r2SCAN with semicore states gives an In atom (bonded to 5 O at 2.07 to 2.24 Å) in amorphous InGaZnO4 of low density (5.24 g/cm³) (defect-free, quenched sample 6) (remark: such values missed their lab check, which had only other elements; a learned potential made the glass) a quadrupole coupling C_Q of ¹¹⁵In of 81 MHz.